- Y2ScRhAl3Ge2 (Amm2, orthorhombic): r²SCAN calculated E_g 0.0 eV
- MnGeO4 (Cmmm, orthorhombic): HSE06 calculated E_g 2.2 eV
- TlBiIn2I6 (R3, rhombohedral): r2SCAN+rVV10 calculated E_g 1.9 eV
- Cu2FeSiSe4 (I-42m, tetragonal): HSE06 calculated E_g 2.1 eV
- C10H10MnN4O10 (P21/c): HSE06 calculated E_g 3.4 eV
- Ag3(NO3)2(SCN) (P-1, triclinic): HSE06 calculated E_g 3.4 eV
- C16H17N (P21): HSE06 calculated E_g 5.0 eV
- FrF3 (P212121): r²SCAN calculated E_g 2.8 eV
- AgHgSbSe2 (P21/m): HSE06 calculated E_g 0.4 eV
- Ag2AlGeS4 (I-4, tetragonal): HSE06 calculated E_g 0.6 eV
- Rb2SnSb2Se6 (P-3, trigonal): HSE06 calculated E_g 1.3 eV
- LuB12H12 (C2/c): HSE06 calculated E_g 1.4 eV
- Rb3Pa2Se5Cl2 (I4/mmm, tetragonal): HSE06 calculated E_g 0.0 eV
- ordered Mg0.5Hg0.5Se (P3m1, trigonal): HSE06 calculated E_g 1.1 eV
- Rb2Pm2HfTe6 (C2/m, monoclinic): r2SCAN+rVV10 (remark: 4f levels left out) calculated E_g 1.1 eV
- C7H7CaNO6 (C2/c, monoclinic): HSE06 calculated E_g 5.0 eV
- Ba2Pb2YCu3O8 (P2221, orthorhombic): HSE06 calculated E_g 2.0 eV
- Rb2NaLiTe2 (Ibam, orthorhombic): r2SCAN+rVV10 calculated E_g 2.7 eV
- HfVO4 (P2/c, monoclinic): HSE06 calculated E_g 2.8 eV
- CuCoP2O7 (P1, triclinic): HSE06 calculated E_g 3.1 eV
- CsLi2ICl2 (P21/m, monoclinic): HSE06 calculated E_g 6.0 eV
- K2Sn2O3 (I213): GW (G0W0@r2SCAN) calculated E_g 2.6 eV
- C12H34Cl2N2O2 (P-1): HSE06 calculated E_g 7.0 eV
- BaTaVO6 (P3, trigonal): HSE06 calculated E_g 4.1 eV